First-principles data

TASK gives a Si dangling bond (three O back bonds) near the interface of SiO₂ with the polar faces of 4H-SiC (4.6 Å into the amorphous SiO2 from interface 1, the Si face, (0001), of 4H-SiC against SiO2) (remark: one site in one model; shallow levels aren't counted) an equilibrium defect charge at E_F − E_V = 0, referenced to the 4H-SiC valence band of 1 e and a q(E_F = E_C), 4H-SiC of 0.00 e.